Relaxed structures from a DFT study of an ordered monolayer of the phosphonic acid C6H6F9O3P (R-PO(OH)2 → RPO3H* + ½ H2, R = 1H,1H,2H,2H-perfluorohexyl) on bare RuAl(110)

They can include metastable forms, forms that only their symmetry keeps from distorting, and reference structures, such as a clean host or a free molecule. Many lattices were held, and may come from another functional. Learned potentials proposed many of the starting structures, and made any amorphous part.

A slab (28 Al, 12 C, 18 F, 10 H, 6 O, 2 P and 28 Ru atoms), relaxed in rev-vdW-DF2 with the first 28 atoms held:
104
Lattice="-8.9303 4.2098 0 -2.9768 -8.4196 0 0 0 36" pbc="T T F"
Ru -5.954 -6.315 1
Ru -2.977 -6.315 1
Al -10.419 -4.21 1
Al -7.442 -4.21 1
Al -4.465 -4.21 1
Al -1.488 -4.21 1
Ru -8.93 -2.105 1
Ru -5.954 -2.105 1
Ru -2.977 -2.105 1
Al -7.442 0 1
Al -4.465 0 1
Al -1.488 0 1
Ru -8.93 2.105 1
Ru -5.954 2.105 1
Al -4.465 -6.315 3.105
Ru -8.93 -4.21 3.105
Ru -5.954 -4.21 3.105
Ru -2.977 -4.21 3.105
Al -10.419 -2.105 3.105
Al -7.442 -2.105 3.105
Al -4.465 -2.105 3.105
Al -1.488 -2.105 3.105
Ru -8.93 0 3.105
Ru -5.954 0 3.105
Ru -2.977 0 3.105
Ru 0 0 3.105
Al -7.442 2.105 3.105
Al -4.465 2.105 3.105
Ru -2.999 -6.313 5.223
Al -10.416 -4.213 5.179
Al -7.455 -4.215 5.186
Al -4.443 -4.208 5.205
Al -1.507 -4.206 5.21
Ru -8.929 -2.095 5.186
Ru -5.965 -2.103 5.194
Ru -2.969 -2.1 5.2
Al -7.43 0.001 5.206
Al -4.475 -0.005 5.235
Al -1.49 0.002 5.209
Ru -8.927 2.099 5.196
Ru -5.936 2.089 5.231
Ru -5.955 -6.32 5.288
Ru -5.966 -4.169 7.239
Ru -8.968 -4.162 7.282
Al -10.422 -2.07 7.257
Al -7.47 -2.105 7.329
Al -4.469 -2.124 7.277
Al -1.458 -2.104 7.319
Ru -2.978 -0.061 7.32
Ru -8.925 0.002 7.27
Al -7.423 2.071 7.308
Ru -8.876 4.175 7.278
Ru -2.972 -4.167 7.396
Ru -5.959 -0.056 7.391
Al -7.471 -6.264 7.462
Al -4.439 -6.336 7.474
O -4.318 -6.468 9.443
O -7.5 -6.2 9.386
O -2.946 -4.3 9.567
O -5.714 -0.083 9.554
O -3.161 0.092 9.693
H -2.387 0.744 9.786
P -4.587 0.816 10.014
H -10.505 -2.805 10.193
P -3.437 -5.525 10.304
C -10.965 -2.224 11.013
F -0.68 -0.43 10.993
H -10.238 -1.439 11.28
F -7.468 3.284 11.31
F -5.122 -2.189 11.445
H -4.712 -4.221 11.469
O -4.284 -5.095 11.598
C -4.656 1.01 11.812
F -8.745 0.972 11.906
C -8.568 3.878 11.897
H -5.628 1.48 12.033
H -3.874 1.743 12.076
C -11.242 -3.101 12.248
F -6.727 -0.859 12.24
F -1.863 -2.511 12.34
F -6.933 -3.839 12.477
C -5.472 -1.354 12.503
H -3.455 -0.699 12.465
C -4.437 -0.248 12.671
H -3.139 -6.903 12.848
C -9.524 1.592 12.835
H -10.351 -3.12 12.895
C -8.97 3.023 13.135
C -6.809 -3.288 13.724
F -10.244 -0.485 13.741
H -4.441 0.06 13.728
C -5.616 -2.268 13.76
F -1.018 -0.51 13.827
F -4.444 -2.967 13.918
F -7.967 -2.625 14.016
F -7.873 2.913 13.953
C -9.599 0.658 14.088
F -5.715 -5.338 14.361
F -8.368 0.332 14.533
C -6.685 -4.474 14.737
F -7.861 -5.148 14.764
F -5.793 -1.482 14.867
F -1.358 -2.96 15.089
F -6.415 -4.017 15.978

A slab (28 Al, 12 C, 18 F, 10 H, 6 O, 2 P and 28 Ru atoms), relaxed in rev-vdW-DF2 with the first 28 atoms held:
104
Lattice="-8.9303 4.2098 0 -2.9768 -8.4196 0 0 0 36" pbc="T T F"
Ru -5.954 -6.315 1
Ru -2.977 -6.315 1
Al -10.419 -4.21 1
Al -7.442 -4.21 1
Al -4.465 -4.21 1
Al -1.488 -4.21 1
Ru -8.93 -2.105 1
Ru -5.954 -2.105 1
Ru -2.977 -2.105 1
Al -7.442 0 1
Al -4.465 0 1
Al -1.488 0 1
Ru -8.93 2.105 1
Ru -5.954 2.105 1
Al -4.465 -6.315 3.105
Ru -8.93 -4.21 3.105
Ru -5.954 -4.21 3.105
Ru -2.977 -4.21 3.105
Al -10.419 -2.105 3.105
Al -7.442 -2.105 3.105
Al -4.465 -2.105 3.105
Al -1.488 -2.105 3.105
Ru -8.93 0 3.105
Ru -5.954 0 3.105
Ru -2.977 0 3.105
Ru 0 0 3.105
Al -7.442 2.105 3.105
Al -4.465 2.105 3.105
Ru -5.967 -6.331 5.24
Al -10.425 -4.221 5.211
Al -7.437 -4.216 5.185
Al -4.458 -4.214 5.22
Al -1.486 -4.206 5.197
Ru -8.931 -2.107 5.194
Ru -5.964 -2.102 5.197
Ru -2.979 -2.11 5.204
Al -7.459 0.009 5.179
Al -4.445 -0.019 5.194
Al -1.499 -0.004 5.237
Ru -8.925 2.118 5.198
Ru -5.93 2.089 5.231
Ru -2.973 -6.321 5.258
Ru -5.975 -0.031 7.243
Al -4.511 -6.29 7.328
Ru -8.898 -4.169 7.274
Ru -5.993 -4.171 7.3
Ru -2.912 -4.164 7.332
Al -4.483 -2.17 7.31
Al -10.345 -2.107 7.341
Al -7.471 -2.073 7.327
Al -1.474 -2.081 7.291
Ru -0.014 -0.02 7.342
Ru -8.897 0.073 7.28
Al -7.43 2.152 7.315
Al -7.446 -6.308 7.439
Ru -3.058 -0.091 7.375
O -3.84 -7.09 9.041
O -1.929 -5.431 9.083
O -7.373 -6.155 9.316
O -3.234 -0.033 9.55
H -6.014 -0.305 9.847
P -2.979 -6.178 9.936
H -4.297 -4.474 10.054
P -4.116 1.021 10.191
O -3.947 -5.154 10.696
H -10.4 -3.583 10.709
C -5.692 0.313 10.715
H -6.433 1.121 10.811
F -0.77 -1.056 10.866
C -11.047 -2.858 11.236
F -5.872 -2.729 11.165
F -7.704 -1.486 11.347
H -5.805 -6.146 11.418
O -3.47 1.543 11.566
H -10.369 -2.114 11.686
C -6.485 -1.75 11.939
F -2.676 -2.754 12.005
C -5.607 -0.518 12.006
F -7.878 2.768 12.073
C -9.115 3.404 12.081
F -8.06 -4.081 12.238
H -4.586 -0.875 12.209
F -9.577 0.569 12.188
C -2.98 -7.74 12.321
H -3.978 -7.286 12.401
C -1.602 -2.905 12.833
H -5.911 0.095 12.87
F -6.147 -4.648 13.232
C -1.046 -1.489 13.188
C -7.258 -3.856 13.322
H -11.426 -3.418 13.302
C -6.784 -2.367 13.339
F -2.125 -0.689 13.467
F -2.743 -4.836 13.633
F -7.743 -1.595 13.945
C -2.072 -3.738 14.07
F -5.649 -2.302 14.105
F -9.215 2.631 14.327
F -8.231 -5.654 14.534
C -8.055 -4.314 14.582
F -9.278 -3.729 14.617
F -9.951 0.056 14.806
F -2.9 -3.013 14.851
F -7.384 -4 15.711

A slab (28 Al, 12 C, 18 F, 10 H, 6 O, 2 P and 28 Ru atoms), relaxed in rev-vdW-DF2 with the first 28 atoms held:
104
Lattice="8.9303 8.4196 0 -5.9535 4.2098 0 0 0 36" pbc="T T F"
Ru -2.977 2.105 1
Ru 0 2.105 1
Al -4.465 4.21 1
Al -1.488 4.21 1
Al 1.488 4.21 1
Al 4.465 4.21 1
Ru -2.977 6.315 1
Ru 0 6.315 1
Ru 2.977 6.315 1
Ru 5.954 6.315 1
Al 1.488 8.42 1
Al 4.465 8.42 1
Al 7.442 8.42 1
Ru 2.977 10.524 1
Ru 0 0 3.105
Al -1.488 2.105 3.105
Al 1.488 2.105 3.105
Ru -2.977 4.21 3.105
Ru 0 4.21 3.105
Ru 2.977 4.21 3.105
Al -1.488 6.315 3.105
Al 1.488 6.315 3.105
Al 4.465 6.315 3.105
Ru 0 8.42 3.105
Ru 2.977 8.42 3.105
Ru 5.954 8.42 3.105
Al 1.488 10.524 3.105
Al 4.465 10.524 3.105
Ru -2.97 2.109 5.211
Al -4.485 4.219 5.152
Al -1.49 4.219 5.154
Al 1.504 4.23 5.225
Ru -2.967 6.325 5.227
Ru -0.018 6.317 5.231
Ru 2.977 6.317 5.198
Ru 5.962 6.304 5.198
Al 1.482 8.415 5.212
Al 4.471 8.416 5.199
Al 7.458 8.412 5.215
Ru 2.982 10.516 5.204
Ru -0.013 2.121 5.257
Al 4.456 4.22 5.256
Ru -3.002 4.128 7.176
Al 1.54 2.195 7.291
Ru -5.836 4.142 7.301
Ru -0.089 4.231 7.251
Al 1.448 6.341 7.305
Al 4.469 6.345 7.302
Ru 2.977 8.394 7.308
Ru 5.973 8.38 7.299
Al 4.473 10.419 7.325
Al 1.544 10.543 7.334
Al -1.506 2.019 7.427
Ru 2.951 4.312 7.41
Al -1.524 6.362 7.39
Ru 0.02 8.494 7.356
O 1.193 1.427 9.013
O -0.979 2.735 9.179
O -1.491 6.215 9.303
O 3.016 4.114 9.75
O -0.343 8.35 9.92
P 0.172 2.089 9.982
P -1.71 7.486 10.119
H -0.415 9.304 10.143
H 1.695 3.622 10.411
H -4.809 3.696 10.412
H 7.6 8.792 10.483
F 2.682 8.079 10.792
F 4.739 9.824 10.839
F 1.942 10.632 10.776
O 0.905 3.144 10.881
C -0.481 0.789 11.052
C -5.393 3.899 11.326
F 5.207 7.152 11.436
H -0.812 5.073 11.567
C 2.87 11.019 11.731
C -1.778 7.013 11.857
C 3.873 9.833 11.904
H -0.875 1.238 11.977
H -2.793 6.619 12.031
C 3.232 8.41 11.995
H -4.69 4.189 12.124
H 0.301 6.363 12.066
C -0.715 5.964 12.209
F 3.526 6.087 12.363
C 4.217 7.255 12.363
H -1.671 7.919 12.476
F 2.246 8.417 12.945
F 2.178 11.167 12.916
F 4.608 10.066 13.039
F -0.286 3.234 13.56
F 1.372 4.714 13.575
F 4.772 7.423 13.577
C -0.864 5.536 13.655
F -2.139 5.047 13.881
C 0.138 4.425 14.097
F -0.693 6.62 14.498
F 2.168 2.755 15.4
C 0.302 4.242 15.64
F 0.211 1.84 15.817
C 1 2.909 16.066
F 1.058 5.268 16.126
F -0.927 4.272 16.235
F 1.257 2.951 17.391

A slab (28 Al, 12 C, 18 F, 10 H, 6 O, 2 P and 28 Ru atoms), relaxed in rev-vdW-DF2 with the first 28 atoms held:
104
Lattice="-8.9303 4.2098 0 -2.9768 -8.4196 0 0 0 36" pbc="T T F"
Ru -5.954 -6.315 1
Ru -2.977 -6.315 1
Al -10.419 -4.21 1
Al -7.442 -4.21 1
Al -4.465 -4.21 1
Al -1.488 -4.21 1
Ru -8.93 -2.105 1
Ru -5.954 -2.105 1
Ru -2.977 -2.105 1
Al -7.442 0 1
Al -4.465 0 1
Al -1.488 0 1
Ru -8.93 2.105 1
Ru -5.954 2.105 1
Al -4.465 -6.315 3.105
Ru -8.93 -4.21 3.105
Ru -5.954 -4.21 3.105
Ru -2.977 -4.21 3.105
Al -10.419 -2.105 3.105
Al -7.442 -2.105 3.105
Al -4.465 -2.105 3.105
Al -1.488 -2.105 3.105
Ru -8.93 0 3.105
Ru -5.954 0 3.105
Ru -2.977 0 3.105
Ru 0 0 3.105
Al -7.442 2.105 3.105
Al -4.465 2.105 3.105
Ru -5.965 -6.321 5.213
Ru -2.988 -6.302 5.195
Al -10.424 -4.209 5.19
Al -7.45 -4.2 5.21
Al -4.467 -4.214 5.203
Ru -8.926 -2.1 5.207
Ru -5.952 -2.104 5.195
Ru -2.954 -2.104 5.227
Al -10.405 -0.007 5.23
Al -7.433 -0.009 5.237
Al -4.48 -0.008 5.165
Al -1.469 0.002 5.174
Ru -8.935 2.091 5.237
Ru -5.954 2.106 5.267
Ru -2.975 -0.006 7.214
Ru -3.008 -8.376 7.273
Al -4.484 -6.289 7.338
Ru -2.977 -4.264 7.321
Ru -5.954 -4.194 7.306
Ru -8.988 -4.147 7.311
Al -4.459 -2.153 7.28
Al -10.438 -2.092 7.274
Al -7.413 -2.102 7.317
Ru -5.83 -0.049 7.307
Al -7.411 -6.242 7.378
Al -1.495 -2.093 7.43
Ru -8.912 -0.049 7.373
Al -7.487 2.079 7.357
O -2.229 -2.774 9.132
O -4.909 1.36 9.066
O -6.981 2.802 9.12
O -9.017 0.113 9.6
H -2.805 -5.368 9.677
P -6.033 1.918 9.985
P -1.479 -3.707 10.13
H -6.836 -4.393 10.22
H -7.694 0.443 10.229
O -2.381 -4.961 10.489
O -6.823 0.775 10.685
H -8.282 -3.514 10.777
H -8.902 2.864 10.852
C -7.56 -4.3 11.051
F -5.433 -2.336 11.123
H -1.623 -0.781 11.192
C -8.265 -5.623 11.358
C -0.814 -1.433 11.56
C -1.303 -2.88 11.709
H -4.57 2.073 11.78
F -10.76 -3.545 12.007
H -9.056 -5.481 12.109
F -7.295 -1.581 12.085
H -2.274 -2.918 12.223
C -6.232 -2.431 12.235
C -6.803 -3.876 12.3
H -9.518 0.732 12.298
F -4.209 -0.201 12.358
F -3.909 -7.104 12.463
F -5.753 -4.746 12.535
C -2.864 -7.867 12.91
C -0.344 -0.935 12.912
F -8.206 2.505 13.346
F -7.631 -3.94 13.404
F -4.26 -2.723 13.542
C -5.399 -1.967 13.475
F -9.705 -1.503 13.45
C -4.941 -0.475 13.473
F -5.993 0.367 13.526
F -2.818 -4.983 13.818
F -1.344 -1.073 13.852
C -11.315 -3.087 14.284
C -10.789 -1.618 14.255
F -6.12 -2.155 14.616
F -4.163 -0.258 14.554
F -10.301 -3.863 14.768
F -3.429 -7.326 15.162
F -10.431 -1.258 15.505
